Calculated properties

- TlCuNpBr6 (#163): r2SCAN+U+rVV10 distance to the convex hull 56 meV atom⁻¹, mass per unit volume 5.46 g/cm^3, formation energy per atom including spin-orbit coupling -1.178 eV per atom
- CsPuCl6 (#12): r2SCAN+rVV10 distance to the convex hull 67 meV atom⁻¹, cohesive energy 3.50 eV per atom, mass per unit volume 3.66 g/cm^3, formation energy per atom including spin-orbit coupling -1.992 eV per atom